{"compound": "As3GaIn3Sb", "space_group": "#6", "method": "PET-OMAD-S (machine-learned potential)", "bulk modulus [GPa]": 51}
{"compound": "scandium gallium telluride (Sc6GaTe2)", "space_group": "#189", "method": "DFT-PBEsol", "bulk modulus [GPa]": 77}